Computed values

When Ir4Ni4Ge3Si5 (space group Pm) is calculated with RPBE, the density of electronic states g(E) within roughly 0.4 eV on either side of the Fermi level is 0.335 states/eV per atom.
We ran PBE+D3(BJ) on W4S7Se (space group P3m1) (+1% biaxial strain in the (0001) plane) and found that its volume is 18.0 Å³/atom.
We ran SevenNet-0 (machine-learned potential) on Sn<sub>2</sub>PbSi (space group R3m, #160) (remark: doubtful: it relaxed to a cell whose proportions differ from the given one's by over 8%) and found that its volume is 33.3 Å³/atom.
We ran revTPSS on Al<sub>4</sub>HfZrC<sub>5</sub> (space group R3m, #160) (remark: doubtful: it includes the strain energy of another functional's geometry) and found that its formation energy from the elements is -0.52 eV per atom.
We ran Tersoff (force field) on ordered Si<sub>0.5</sub>Ge<sub>0.5</sub> (space group P-6m2, #187) and found that its volume is 21.3 Å³/atom.
When ordered Sc<sub>0.5</sub>Al<sub>0.5</sub>N (space group P4/mmm, #123) (uniaxial ε_[100] = +2%, ε<sub>⊥</sub> = 0) is calculated with B3LYP, the computed direct gap E<sub>g</sub>,dir is 2.251 eV.
We ran SevenNet-l3i5 (machine-learned potential) on a 2D slab of MoS<sub>2</sub> (uniaxial strain of +1.5% in the sheet plane, transverse to the shortest primitive vector) and found that its lowest q = 0 optical phonon frequency ν<sub>opt</sub> (minus sign if imaginary) is 244.2 cm⁻¹.
We ran PBEsol on B2 NiAl (space group Pm-3m) (+3.6% uniaxial strain along [001], other dimensions held) and found that its ⟨d<sub>NN</sub>⟩ is 2.509 Å, its minimum distance from Al to its nearest neighbors is 2.509 Å and its maximum first-shell Al–neighbour separation r<sub>max</sub> is 2.509 Å.
We ran PBEsol on CoNiSi2 (space group Pmn21) and found that its density ρ is 6.223 g/cm³, its ⟨d<sub>NN</sub>⟩ is 2.255 Å, its length of lattice vector a is 3.137 Å, its b lattice parameter is 5.167 Å, its cell parameter along the c axis is 5.723 Å and its average nearest-neighbor distance at the 10-coordinate Co site is 2.459 Å.
We ran MACE-MPA-0 (machine-learned potential) on ordered RuGe<sub>0.5</sub>Si<sub>0.5</sub> (space group Pmn2<sub>1</sub>, #31) (-0.5% (001) biaxial strain) and found that its energy relative to the unstrained structure is 0.742 meV/atom and its mean biaxial stress (tension positive) is -1.648 GPa.
When AlB2-type LuB<sub>2</sub> (space group P6/mmm, #191) is calculated with PBEsol, the lowest q = 0 optical phonon frequency ν<sub>opt</sub> (minus sign if imaginary) is 362.5 cm⁻¹.
We ran PW91 on Li<sub>3</sub>Bi (space group P6<sub>3</sub>/mmc, #194) (-2.4% [0001] uniaxial strain) and found that its reciprocal of the direction-averaged inverse hole effective mass is 0.253 m_e.
When Ti2GaAl (space group P4/mmm) is calculated with LDA, the density of electronic states g(E) within roughly 0.2 eV on either side of the Fermi level is 0.821 states/eV per atom and the mean Fermi velocity ⟨v<sub>F</sub>⟩ is 3.477 10⁵ m/s.
When TiTa (space group Cmmm, #65) (+1.2% [100] uniaxial strain) is calculated with CHGNet 0.3.0 (machine-learned potential) (remark: without LO-TO splitting), the top zone-centre optical mode is 146 cm⁻¹.
We ran r2SCAN on K3TaO8 (space group I-42m) (-0.75% biaxial strain in the (001) plane) and found that its CBM effective mass is 1.50 m_e.
We ran PBE on beta-LiAl (space group Fd-3m, #227) and found that its density of electronic states g(E) within roughly 0.2 eV on either side of the Fermi level is 0.179 states/eV per atom and its mean Fermi velocity ⟨v<sub>F</sub>⟩ is 5.533 10⁵ m/s.
When FeAg (space group P4/mmm, #123) (cell parameters taken from FePt) is calculated with MACE-MPA-0 (machine-learned potential), the Voigt–Reuss–Hill shear modulus is 64.50 GPa, the VRH Young's modulus is 173.8 GPa, the c<sub>11</sub> is 278.8 GPa, the c<sub>12</sub> is 111.5 GPa, the c<sub>13</sub> is 174.1 GPa and the c<sub>33</sub> is 226.6 GPa.
We ran PBEsol on ordered Cd<sub>0.5</sub>Zn<sub>0.5</sub>Se<sub>0.5</sub>Te<sub>0.5</sub> (space group P3m1, #156) and found that its reciprocal of the direction-averaged inverse hole effective mass is 0.161 m_e.
When MnFeCoIn (space group F-43m, #216) is calculated with PBE, the total magnetic moment per atom is 1.36 μB/atom.
We ran PBEsol on B2 CoAl (+2.25% [001] uniaxial strain) and found that its lowest q = 0 optical phonon frequency ν<sub>opt</sub> (minus sign if imaginary) is 335.0 cm⁻¹.
We ran PBE on Li2MgSn (space group P4/mmm) and found that its volume is 19.4 Å³/atom.
We ran r2SCAN on Nb<sub>5</sub>C<sub>2</sub>Ge<sub>2</sub>Sn (space group R3m, #160) and found that its volume is 18.0 Å³/atom.
We ran LDA on ordered In<sub>0.5</sub>Sc<sub>0.5</sub>N (space group R3m, #160) and found that its lowest q = 0 optical phonon frequency ν<sub>opt</sub> (minus sign if imaginary) is 107.0 cm⁻¹.
When MgCo6Ge3Si3 (space group P-6m2) (+1.2% biaxial strain in the (0001) plane) is calculated with PET-OMat-S (machine-learned potential), the energy relative to the unstrained structure is 3.481 meV/atom and the mean biaxial stress (tension positive) is 3.604 GPa.